Crystal; Symmetry; Method; Elastic Debye temperature [K]
InBN2; P-4m2; DFT (PBEsol); 648.8